{"compound": "C11b Cr2Al", "space_group": "#139", "system": "W_Cr, sublattice concentration 1/18", "method": "DFT (PBEsol)", "density of states within about 0.4 eV of the Fermi level [states/eV per atom]": 0.776}
{"compound": "In3Ga5P2Sb6", "space_group": "Pmm2", "system": "Se substituting for P (next to 2 Ga and 2 In), 1 in 4", "method": "PET-OMAD-S (machine-learned potential)", "substitution energy [eV]": -0.38}
{"compound": "CaP3", "space_group": "#12", "method": "mBEEF", "density of states within about 0.2 eV of the Fermi level [states/eV per atom]": 0.020}
{"compound": "La3Pd2Ag", "space_group": "#167", "system": "(11-20) surface, film thickness 11.5 Å", "method": "vdW-DF2", "work function [eV]": 3.08}
{"compound": "Zr6NO", "space_group": "#163", "system": "F_O, sublattice concentration 1/4", "method": "r2SCAN meta-GGA", "lattice constant a [Å]": 5.672, "lattice constant c [Å]": 10.47, "mean distance from the doped site to its 6 nearest neighbours [Å]": 2.366, "change in volume per atom [%]": 0.509}
{"compound": "Sn5As4P", "space_group": "I4/mmm", "system": "(100) surface, 4.0 Å film", "method": "MACE-MPA-0 (machine-learned potential)", "surface energy [J/m2]": 0.26}
{"compound": "Sr2ZrTiO6", "space_group": "C2/m", "system": "neutral O vacancy (4-fold site), 30-atom cell, from the pure elements", "method": "r2SCAN meta-GGA", "defect formation energy [eV]": 6.60}
{"compound": "SrLaNiO4", "space_group": "#107", "system": "Co_Ni, sublattice concentration 1/5", "method": "r2SCAN meta-GGA", "remark": "doubtful: the average over energy may be far from the value at the Fermi level itself, and can even change the other way", "density of states within about 0.4 eV of the Fermi level [states/eV per atom]": 0.186, "spin polarisation near the Fermi level [%]": 41.73}
{"compound": "ReOCl4", "space_group": "#79", "system": "S_O, sublattice concentration 1/5", "method": "GW (G0W0@r2SCAN)", "theoretical widest gap near the Fermi level [eV]": 2.121, "theoretical gap between filled and empty levels [eV]": 2.121}
{"compound": "MgZn6O7", "space_group": "#160", "system": "neutral V_Zn (site 5 of 6), 42-atom host supercell", "method": "r2SCAN meta-GGA", "mean outward shift of the defect site's first shell of neighbours [Å]": 0.232, "largest shift of a host atom [Å]": 0.255}
{"compound": "MgZn2SSe2", "space_group": "#119", "system": "(100) surface, film thickness 7.9 Å", "method": "HSE03", "theoretical band gap [eV]": 3.08}
{"compound": "Hf2MoC2N", "space_group": "#44", "method": "r2SCAN+SOC", "density of states within about 0.4 eV of the Fermi level [states/eV per atom]": 0.338}
{"compound": "HfO2", "space_group": "#31", "system": "(010) surface, film thickness 10.2 Å", "method": "r2SCAN meta-GGA", "electron affinity [eV]": 3.92, "experiment": "HfO2 (phase not stated): electron affinity = 2.5 eV"}
{"compound": "LaRuSi2", "space_group": "#11", "system": "(010) surface, film thickness 10.2 Å", "method": "r2SCAN meta-GGA", "work function [eV]": 3.62}
{"compound": "chalcopyrite AgAlS2", "space_group": "I-42d", "method": "DFT (PBEsol)", "bulk modulus [GPa]": 75}
{"compound": "YSc4In3N8", "space_group": "#10", "method": "HISS", "theoretical widest gap near the Fermi level [eV]": 2.694, "theoretical gap between filled and empty levels [eV]": 2.694}
{"compound": "Sr3HfAl2O9", "space_group": "#164", "system": "neutral V_Sr (site 1 of 2), 45-atom host supercell", "method": "HSE06 hybrid DFT", "density of states within about 0.4 eV of the Fermi level [states/eV per atom]": 0.458}
{"compound": "L12 Pt3In", "method": "vdW-DF3-opt2", "density of states within about 0.4 eV of the Fermi level [states/eV per atom]": 0.712}
{"compound": "BaCrO4", "space_group": "#141", "system": "Cs_Ba, sublattice concentration 1/6", "method": "r2SCAN meta-GGA", "remark": "doubtful", "theoretical widest gap near the Fermi level [eV]": 2.546, "experiment": "undoped BaCrO4 (Pnma): band gap = 2.63 eV"}
{"compound": "LaPSe", "space_group": "#62", "system": "(010) surface, film thickness 11.6 Å", "method": "DFT-LDA", "remark": "doubtful: it includes the strain energy of another functional's geometry", "surface energy [J/m2]": 1.13}
{"compound": "IrCo5Ni", "space_group": "#107", "system": "(100) surface, film thickness 3.8 Å", "method": "r2SCAN meta-GGA", "work function [eV]": 4.38}
{"compound": "Y3Sc2GaN6", "space_group": "#8", "system": "neutral Ga_Sc (site 1 of 2), relative to the pure elements, supercell of 36 atoms", "method": "HSE06 hybrid DFT", "defect formation energy [eV]": 4.40}
{"compound": "Ti2CuAl3", "space_group": "#156", "system": "neutral Al_Ti (next to 3 Al, 3 Cu and 6 Ti), 24-atom host supercell", "method": "OFR2", "density of states within about 0.4 eV of the Fermi level [states/eV per atom]": 0.689}
{"compound": "RbLiCd3O4", "space_group": "#8", "system": "neutral Li_Cd (site 3 of 3), 27-atom host supercell", "method": "TM", "theoretical widest gap near the Fermi level [eV]": 0.979, "theoretical gap between filled and empty levels [eV]": 0.000}
{"compound": "Ru5Co3", "space_group": "#156", "system": "(11-20) surface, film thickness 6.6 Å", "method": "HSE06 hybrid DFT", "theoretical band gap [eV]": 0.00}
{"compound": "Zr2Fe2In", "space_group": "P4/mbm", "system": "Na substituting for Zr, 1 in 12", "method": "r2SCAN meta-GGA", "substitution energy [eV]": 2.41}
{"compound": "HfZrNb2Si2", "space_group": "#107", "system": "(100) surface, film thickness 7.6 Å", "method": "vdW-DF3-opt1", "density of states within about 0.2 eV of the Fermi level [states/eV per atom]": 1.179}
{"compound": "NaTi2TaO6", "space_group": "#148", "method": "PBEsol+DMFT", "largest lasting moment of a d shell in the paramagnet [μB]": 0.141, "largest instantaneous moment of a d shell [μB]": 1.280}
{"compound": "CsRbHgF6", "space_group": "#156", "system": "neutral H_i, relative to the pure elements, supercell of 27 atoms", "method": "r2SCAN meta-GGA", "defect formation energy [eV]": -3.43}
{"compound": "MgTaRuIr", "space_group": "F-43m", "method": "DFT (PBEsol)", "volume [Å³/atom]": 15.0}
{"compound": "Ge6C", "space_group": "R3m", "system": "neutral Ge vacancy (site 4 of 12), 42-atom cell", "method": "r2SCAN meta-GGA", "mean outward shift of the defect site's first shell of neighbours [Å]": -0.445, "largest shift of a host atom [Å]": 0.475}
{"compound": "Pt5Al", "space_group": "Cmmm", "system": "Co substituting for Pt (site 1 of 3), 1 in 30", "method": "PET-OMat-S (machine-learned potential)", "substitution energy [eV]": 0.06}